- HfWO5 in Pmma, neutral W vacancy, 28-atom cell, from the pure elements: GGA-PBE formation energy 16.2 eV